Calculated properties

At the r2SCAN-D4//ωB97X-D3(BJ) level, the gas-phase electron-impact dissociative ionization e + IrF2Cl2 → IrF2Cl⁺ + Cl + 2e (remark: not checked against measurements; a ground state's spin is unsure) shows a 0 K thermochemical limit for the reaction of 13.09 eV.